| Compound | Symmetry | System | Theory | Energy of formation of a 5 nm nanocrystal based on surface slabs optimised with an ML potential instead of DFT [eV atom⁻¹] |
|---|---|---|---|---|
| MgZn3Se4 | I-42m | face: (1 0 0) | r²SCAN+rVV10, with faces that a learned potential relaxed and DFT didn't | -0.863 |
| MoVFeO7 | P-1, no. 2 | - | r²SCAN+U, with faces that a learned potential relaxed and DFT didn't | -1.940 |
| CaSi2O5 | P-1 | - | r²SCAN+rVV10, with faces that a learned potential relaxed and DFT didn't | -3.083 |
| BaPt5Si12 | C2/m | - | r²SCAN, with faces that a learned potential relaxed and DFT didn't | -0.315 |
| IrBa2O3 | Immm, no. 71 | face: (0 1 0) | r²SCAN, with faces that a learned potential relaxed and DFT didn't | -1.994 |
| Al4GaCu7 | P-1, no. 2 | - | r²SCAN, with faces that a learned potential relaxed and DFT didn't | -0.031 |
| K6OTe2 | Fm-3m, no. 225 | - | r²SCAN+rVV10, with faces that a learned potential relaxed and DFT didn't | -1.161 |
| Ti2CsOTe2 | P4/mmm, no. 123 | - | r²SCAN+rVV10, with faces that a learned potential relaxed and DFT didn't | -1.592 |
| Zn3Al2Se6 | C2 | - | r²SCAN+rVV10, with faces that a learned potential relaxed and DFT didn't | -0.768 |
| AlTa3B8 | P6/mmm, no. 191 | - | r²SCAN, with faces that a learned potential relaxed and DFT didn't | -0.332 |
| V3C | Cmcm | - | r²SCAN, with faces that a learned potential relaxed and DFT didn't | -0.131 |
| Mg3Li2Si2 | R3m, no. 160 | - | r²SCAN+rVV10, with faces that a learned potential relaxed and DFT didn't | -0.121 |